Computed values

Compound & System & Theory & Remark & Length of the shortest nitrogen–silicon bond [Å] & Longest N–Si bond length [Å] & Length of the N-Zn bond to the adsorbed species [Å] \\
\hline
NH$_2$- and NH-covered beta-phase Si$_3$N$_4$(0001) (6.0 and 6.0 per nm², respectively) & surface N atom (bonded to 2 Si, and to Zn of the adsorbate; 1.4 Å below the adsorbate-free surface's top heavy atom) beside the adsorbed product of the step N-H* + ZnEt2 → N-ZnEt* + C2H6, surface concentration Γ = 0.67 nm⁻² & r2SCAN+rVV10 & the product may have lower forms & 1.68 & 1.69 & 1.93 \\